1. Sc2BiSbTe6 in P1, Y substituting for Sc (site 2 of 2), 1 in 6: HSE06+D3(BJ) (remark: doubtful: it includes the strain energy of another functional's geometry) substitution energy -0.46 eV